First-principles data

Calculations on orthorhombic CoReSe4 (Cmmm) with LDA yield a calculated bandgap energy of 0.00 eV.
Calculations on RbKZrCl6 (I-4) with r2SCAN yield an average volume per atom of 29.3 Å³ per atom.